Computed values

[optB88-vdW//rev-vdW-DF2] the reaction H2* → 2 H* on Ru(0001) precovered with 6.9 Cl per nm², 1.02 nm² cell (remark: the same calculation in rev-vdW-DF2 missed its lab check on clean surfaces' barriers; it binds differently on the clean surface): coverage-induced shift of the transition-state energy from its clean-surface value, both relative to the gas phase = 0.57 eV
[r2SCAN+rVV10//rev-vdW-DF2] reaction Ni(dmap)2* → Ni(CH3N(CH3)CHCH(CH3)O)(dmap)* + H* on Ni/Si-terminated NiSi(111) precovered with 3.9 CH3 per nm², 1.54 nm² cell, dmap: 1-dimethylamino-2-propoxide (remark: the same calculation in rev-vdW-DF2 missed its lab check on clean surfaces' barriers; the layer rearranges into a higher form than its reference, and a lower one may exist; the clean surface was searched harder than the layer): coverage-induced shift of the transition-state energy from its clean-surface value, both relative to the gas phase = 2.07 eV
[r2SCAN+rVV10//rev-vdW-DF2] Rh(CH2CHCH2)(CO)2(ads) → Rh(CH2CHCH)(CO)2(ads) + H(ads) on Rh(211) at a CO precoverage of 7.5 nm⁻², 1.07 nm² cell (remark: the same calculation in rev-vdW-DF2 missed its lab check on clean surfaces' barriers; the barrier may be too high, as the path starts above the reactants' lowest state; the layer rearranges into a higher form than its reference, and a lower one may exist; the slab's lower magnetic state isn't used; it binds differently on the clean surface): coverage-induced shift of the transition-state energy from its clean-surface value, both relative to the gas phase = 2.08 eV
[rev-vdW-DF2] reaction Ir(CH2CHCHCH2)(Cp)* + O* → Ir(CH2CHCCH2)(Cp)* + OH* on Ir(111) precovered with 7.4 O per nm², 1.61 nm² cell (remark: this method missed its lab check on clean surfaces' barriers; the barrier may be too high, as the path starts above the reactants' lowest state; a lower path, on which other bonds change too, may exist; the clean surface's cell may differ in width; the clean surface's value is doubtful): coverage-induced shift of the transition-state energy from its clean-surface value, both relative to the gas phase = 1.66 eV